DFT results

| Compound | Symmetry | Case | Method | Result |
|---|---|---|---|---|
| monoclinic HfO2 | P21/c | C on O's site next to Lu on Hf's site, charge +2, spin 1/2, on the O site with 3 Hf at a mean 2.08 Å, about C1 symmetry, nucleus: O with 4 Hf at 2.12 to 2.28 Å, 2.56 Å from the atom with the most spin | HSE06 | p-orbital spin population in the atom's PAW sphere 0.010 electrons |
| α-cristobalite SiO$_2$(101) slab bearing 4.9 chlorine atoms per square nanometer | - | recoil ejection of SiCl from the surface, kick along the outward normal to the group SiCl as a whole, which has 3 Si-O bonds to the surface and whose Si lies 1.88 Å below the highest atom, 1.63 nm² cell at 0 K, one trajectory after a recoil of 39.05 eV | r2SCAN molecular dynamics | vertical displacement of SiCl at 40.3 fs 3.53 Å; vertical displacement of SiCl at 47.53 fs 4.06 Å; vertical displacement of SiCl at 53.98 fs 4.52 Å; vertical displacement of SiCl at 61.74 fs 5.08 Å; vertical displacement of SiCl at 68.58 fs 5.56 Å |